First-principles data

Q: What does r2SCAN give for a GaZr2Sb3(111) slab (No. 115)?
A: The surface energy per unit area is 1.07 J m-2.

Task: estimate the the study of adsorption in HSE06+D4 (starting from r2SCAN+rVV10's structures) result for a Na2GeS3(100) slab (No. 14).
Answer: hydrogen adsorption energy E_ads at the HSE06-D4 level 1.00 eV

Q: What does r2SCAN give for a neutral O vacancy in X2-Lu2SiO5 (C2/c) (O-rich)?
A: The defect formation energy is 6.17 eV.

Task: estimate the TASK result for Sr3Ga3Ge2TaO14 (No. 150).
Answer: calculated Eg,dir^TASK − Eg,fund^TASK 0.07 eV